Computed values

Task: estimate the PBE0-D3(BJ) on r²SCAN+rVV10 geometries result for one Kr atom in Al₂SiO₅ glass (at one cell's bottleneck, in a ring of 5 Al, 1 Si and 6 O atoms, centred 1.09 Å from the nearest atom of the undisturbed glass, closest contact Kr to Al 2.42 Å) (remark: not checked against measurements; a learned potential made the glass; bonds of the glass change).
Answer: barrier to permeation (highest point of the easiest path through the glass, relative to the free gas) 5.24 eV